DFT results

SrOCl [C2/m, no. 12] by HSE06+D3 (remark: without LO-TO splitting) -> highest phonon wavenumber at q = 0 (without LO–TO splitting) 907 1/cm